Computed values

GaSc3N4 [R3m] by DFT (r2SCAN) → calculated band gap 1.82 eV
ScFeSe3 [P21/m] by r²SCAN+rVV10 → formation enthalpy -1.11 eV/atom
GaMgCl3 [R3c] by DFT (r2SCAN) → net spin moment 0.00 μB per atom
NiAlAsSe [Pca21] by r²SCAN+rVV10 → net spin moment 0.00 μB per atom
SbAsTe3 [C2/m] by DFT (r2SCAN) → r2SCAN high-frequency relative permittivity 33.78
MgZrAs2Se6 [Pm] by r²SCAN+rVV10 → formation enthalpy -0.79 eV/atom
Ti3OsIr [P4mm], no spin by DFT (r2SCAN) → volumetric mass density 11.65 g/cm3, cohesion energy 6.64 eV/atom, DOS at EF 0.323 per eV per atom
Ni2CoFeB2 [P-42m] by DFT (PBEsol) → volumetric mass density 8.26 g/cm3, energy relative to the most stable decomposition products 32 meV atom⁻¹, DOS at EF 0.73 per eV per atom